With DFT-PBEsol, we obtain for Ga5NP4 (space group I-4, No. 82) a frequency of the lowest Γ-point optical mode (negative values denote imaginary frequencies) of 113.8 1/cm, a mean electronic dielectric constant ε∞ of 10.48, an average lattice thermal conductivity at 300 K of 67.20 W/(m·K), a phonon thermal conductivity κph in the plane normal to c at 300 K of 67.19 W/(m·K), a lattice thermal conductivity parallel to c (300 K) of 67.21 W/(m·K) and a Tr(κL)/3 at 300 K with zero isotopic mass variance of 71.60 W/(m·K). With DFT-PBEsol, we obtain for Na2LaBiTeS3 (space group Pm) a frequency of the lowest Γ-point optical mode (negative values denote imaginary frequencies) of 48.67 1/cm, a mean electronic dielectric constant ε∞ of 7.632 and a zero-frequency electronic refractive index (directional average) of 2.763. With DFT-PBEsol, we obtain for SrNiBr6 (space group R-3m) a frequency of the lowest Γ-point optical mode (negative values denote imaginary frequencies) of -38.02 1/cm. With DFT-r2SCAN, we obtain for Cd2MgHg2ZnS6 (space group Cm) (-3% biaxial strain in the (001) plane) a frequency of the lowest Γ-point optical mode (negative values denote imaginary frequencies) of 15.56 1/cm. Calculations on Li2BiSbSe4 (space group P2/m, No. 10) with rev-vdW-DF2 yield a frequency of the lowest Γ-point optical mode (negative values denote imaginary frequencies) of 36.68 1/cm. With PET-MAD-S 1.6 (machine-learned potential), we obtain for CuBiOTe (space group P4/nmm, No. 129) (uniaxial [100] strain of +0.75%) a frequency of the lowest Γ-point optical mode (negative values denote imaginary frequencies) of 36.88 1/cm. With B3LYP+SOC, we obtain for ordered MgAsS2Br0.5Cl0.5 (space group Cm, No. 8) a frequency of the lowest Γ-point optical mode (negative values denote imaginary frequencies) of 41.25 1/cm. Calculations on Ta2TiCo9 (space group P-3m1, No. 164) (+1.5% equibiaxial strain in (0001)) with PET-MAD-S 1.6 (machine-learned potential) yield a frequency of the lowest Γ-point optical mode (negative values denote imaginary frequencies) of 105.9 1/cm. With DFT-PBEsol, we obtain for AgBr3 (space group R-3m, No. 166) a frequency of the lowest Γ-point optical mode (negative values denote imaginary frequencies) of 51.03 1/cm. With DFT-r2SCAN, we obtain for ordered Ga0.2Al0.8N (space group I-4, No. 82) a frequency of the lowest Γ-point optical mode (negative values denote imaginary frequencies) of 255.9 1/cm, an average lattice thermal conductivity at 300 K of 103.7 W/(m·K), a phonon thermal conductivity κph in the plane normal to c at 300 K of 107.6 W/(m·K) and a Tr(κL)/3 at 300 K with zero isotopic mass variance of 107.3 W/(m·K). With DFT-PBEsol, we obtain for CsBaCl3 (space group P4/mbm, No. 127) (at the lattice parameters of CsSrCl3) a frequency of the lowest Γ-point optical mode (negative values denote imaginary frequencies) of -50.94 1/cm, a mean electronic dielectric constant ε∞ of 2.831, a zero-frequency electronic refractive index (directional average) of 1.683 and a signed birefringence (nε − nω) of 0.038. With PET-MAD-S 1.6 (machine-learned potential), we obtain for Pb3Se2Te (space group Imm2, No. 44) (at the lattice parameters of Hg3Se2Te) a frequency of the lowest Γ-point optical mode (negative values denote imaginary frequencies) of 30.31 1/cm. Calculations on chalcopyrite CuAlSe2 with r2SCAN+D3(BJ) yield a frequency of the lowest Γ-point optical mode (negative values denote imaginary frequencies) of 63.37 1/cm, an average lattice thermal conductivity at 300 K of 6.465 W/(m·K), a phonon thermal conductivity κph in the plane normal to c at 300 K of 6.293 W/(m·K), a lattice thermal conductivity parallel to c (300 K) of 6.811 W/(m·K) and a Tr(κL)/3 at 300 K with zero isotopic mass variance of 6.533 W/(m·K). With PET-MAD-S 1.6 (machine-learned potential), we obtain for ZrRhPt (space group P63/mmc) a frequency of the lowest Γ-point optical mode (negative values denote imaginary frequencies) of 80.08 1/cm. Calculations on perovskite SrFeO3 (uniaxial [001] strain of +4.5%) with DFT-r2SCAN (remark: doubtful) yield a frequency of the lowest Γ-point optical mode (negative values denote imaginary frequencies) of 76.51 1/cm. Calculations on SiAsS (space group P-1, No. 2) (uniaxial [100] strain of +1.2%) with PET-MAD-S 1.6+D3(BJ) (machine-learned potential) yield a frequency of the lowest Γ-point optical mode (negative values denote imaginary frequencies) of 101.7 1/cm.